Computed values

1. AuBe5-type ZrNi5 [F-43m]: PW91 (remark: doubtful) total magnetic moment per atom 0.09 μB per atom
2. tetragonal NbFeBa₂O₆ [P4/mmm, no. 123]: r2SCAN+rVV10 (remark: not the ground state) total magnetic moment per atom 0.48 μB per atom
3. monoclinic Mn₂SiTeO₇ [Cm, no. 8], (001) biaxial strain, ε = -1.6%: DFT (PBEsol) total magnetic moment per atom 0.73 μB per atom
4. cubic WCuBa₂O₆ [Fm-3m, no. 225]: DFT-LDA total magnetic moment per atom 0.00 μB per atom
5. ZnV2O4 [I41/amd]: DFT-LDA total magnetic moment per atom 0.00 μB per atom
6. orthorhombic NiCo₂Rh [Pmm2, no. 25]: revPBE total magnetic moment per atom 1.26 μB per atom
7. orthorhombic Co₇PtSi₄ [Pmm2, no. 25]: DFT (PBEsol) total magnetic moment per atom 0.10 μB per atom
8. Gd2VC4 [Ibam]: PBE+U total magnetic moment per atom 1.84 μB per atom
9. MnFeSe2 [P-4m2]: DFT (r2SCAN) total magnetic moment per atom 1.00 μB per atom
10. tetragonal PtMn [P4/mmm, no. 123], (001) biaxial strain, ε = +1%: RPBE total magnetic moment per atom 0.00 μB per atom
11. tetragonal MnCuSb [I-4m2, no. 119]: SCAN total magnetic moment per atom 0.00 μB per atom
12. rhombohedral IrFe₂CrTi₄ [R3m, no. 160]: DFT (PBEsol) total magnetic moment per atom 0.04 μB per atom